DFT results

We ran MACE-MPA-0 (machine-learned potential) on neutral Ti_Te (next to 3 Hf) in HfTiTe₄ (P3̄m1, #164) (24-atom cell, from the pure elements) (remark: doubtful: it includes the strain energy of another functional's geometry) and found that its E_f is 2.78 eV. We ran optB88-vdW on a neutral S-on-Mo antisite (site 2 of 2) in SnMo3S8 (P-6m2) (36-atom cell, from the pure elements) (remark: doubtful: it includes the strain energy of another functional's geometry) and found that its E_f is 5.36 eV. When neutral Siᵢ in fluorite-type CoSi₂ (48-atom cell, Co-rich) is calculated with MACE-MPA-0 (machine-learned potential), the E_f is 3.55 eV. When neutral Se_Mo (site 3 of 4) in Mo₄S₃Se₄Te (P3m1, #156) (36-atom cell, from the pure elements) is calculated with DFT-LDA (remark: doubtful: it includes the strain energy of another functional's geometry), the E_f is 4.97 eV. When neutral Vac_Os in OsPt₄ (R3̄m, #166) (35-atom cell, Pt-rich) is calculated with DFT (PBEsol), the E_f is 1.42 eV. When a neutral Sn interstitial in stannite Cu2CdSnS4 (I-42m) (32-atom cell, from the pure elements) is calculated with PBE+D3(BJ) (remark: doubtful: it includes the strain energy of another functional's geometry), the E_f is 2.21 eV. We ran DFT (PBEsol) on neutral Vac_Hf (site 2 of 2) in HfZrN₂ (P3̄m1, #164) (36-atom cell, from the pure elements) (remark: doubtful) and found that its E_f is 2.66 eV. When neutral Se_Te in CdZn₃SeSTe₂ (Cm, #8) (32-atom cell, from the pure elements) is calculated with DFT (PBE), the E_f is -0.50 eV. We ran MACE-MPA-0 (machine-learned potential) on a neutral Ga vacancy in wurtzite GaN (P63mc) (36-atom cell, N-rich) and found that its E_f is 4.85 eV. When neutral Vac_As in Zn₂SiGeAs₄ (I4̄, #82) (40-atom cell, from the pure elements) is calculated with PET-MAD-S 1.6+D3(BJ) (machine-learned potential), the E_f is 2.70 eV. We ran LAK on a neutral Se-on-S antisite in WMoS2Se2 (P-6m2) (24-atom cell, from the pure elements) (remark: doubtful: it includes the strain energy of another functional's geometry) and found that its E_f is 0.70 eV. We ran SevenNet-l3i5 (machine-learned potential) on neutral Vac_O (4-fold site) in InAlO₃ (R32, #155) (40-atom cell, from the pure elements) and found that its E_f is 3.63 eV. When neutral Vac_In in InGa₂AlAs₄ (R3m, #160) (32-atom cell, from the pure elements) is calculated with DFT (PBE) (remark: doubtful), the E_f is 2.71 eV. When neutral Vac_K (site 2 of 2) in K₃TaNb₂O₉ (Amm2, #38) (30-atom cell, from the pure elements) is calculated with DFT (PBEsol), the E_f is 4.50 eV. We ran DFT (PBE) on a neutral P vacancy in wurtzite GaP (P63mc) (36-atom cell, Ga-rich) (remark: doubtful: it includes the strain energy of another functional's geometry) and found that its E_f is 2.18 eV. We ran DFT (PBEsol) on neutral Vac_Na in K₄Na₂Al₂As₃P (P1, #1) (24-atom cell, from the pure elements) (remark: doubtful: it includes the strain energy of another functional's geometry) and found that its E_f is 1.55 eV. When a neutral Ge vacancy (site 1 of 2) in HfZrGe2O8 (I-4) (24-atom cell, from the pure elements) is calculated with DFT (PBE), the E_f is 10.46 eV. We ran EAM (force field) on a neutral Au vacancy in Au (I4/mmm) (under +1.6% of biaxial strain in the (001) plane, 27-atom cell, from the pure elements) and found that its E_f is 1.19 eV. Experimentally, Au (Fm-3m) has a vacancy formation energy of 0.97 eV. When neutral Vac_S (site 1 of 4) in Ta₃NbS₈ (C2/m, #12) (24-atom cell, from the pure elements) is calculated with optB88-vdW (remark: doubtful: it includes the strain energy of another functional's geometry), the E_f is 3.32 eV. When a neutral Ge-on-Si antisite (site 4 of 4) in Ge2Si (P3m1) (48-atom cell, Ge-rich) is calculated with PET-OMat-S (machine-learned potential), the E_f is 0.04 eV. We ran SevenNet-0 (machine-learned potential) on a neutral B vacancy in w-BN (P63mc) (36-atom cell, B-rich) and found that its E_f is 9.45 eV. When a neutral Te vacancy in Ge3SSeTe (P3m1) (24-atom cell, from the pure elements) is calculated with PET-OMAD-S (machine-learned potential), the E_f is 1.72 eV. When neutral Cᵢ in Ti₆CN₅ (P1̄, #2) (24-atom cell, from the pure elements) is calculated with PET-MAD-S 1.6 (machine-learned potential), the E_f is 5.58 eV. When neutral Coᵢ in Co₃NiSi₈ (Cmmm, #65) (24-atom cell, from the pure elements) is calculated with DFT (PBE) (remark: doubtful: it includes the strain energy of another functional's geometry), the E_f is 0.17 eV.